Computed values

## Ga3AlN4 (R3m), (11-20) surface, 4.7 Å film
HSE06 hybrid DFT results
electron affinity: 3.62 eV